DFT results

crystal; space group; system; theory; remark; result
Zr₅Ti₇O₂₄ (zirconium titanium oxide); Pc; vanadium on the Zr site, crystallographic site 2a located at 0, 0.08, 0; r2SCAN with HSE06 band edges; "further charges may be stable; Its formation energy is below zero at every Fermi level, so either the crystal takes up this defect in bulk, or a competing phase that would limit it isn't listed"; "number of unpaired electrons (q = +1) 0.00; number of unpaired electrons (q = 0) 1; number of unpaired electrons (q = -1) 2; number of unpaired electrons (q = -2) 3"
Sn3Se4; R-3m; (01-18) surface, ending in half a plane of SnSe2 over Se; r2SCAN+rVV10; -; work function 4.76 eV
stannite CuZn₂InS₄; -; Tb on the In site, Δμ at the growth limit of lowest defect ΔHf; r2SCAN with HSE06 band edges; -; formation energy E_f of the defect with charge 0 for a Fermi level at the top of the valence band 1.06 eV
Mg₃Nb₂O₈ (magnesium niobium oxide); Cmce; missing O atom, 8f lattice site located at 0, 0.24, 0.23; r2SCAN with HSE06 band edges; further charges may be stable; "number of unpaired electrons (q = +2) 0.00; number of unpaired electrons (q = +1) 1; number of unpaired electrons (q = 0) 0.00; number of unpaired electrons (q = -1) 1"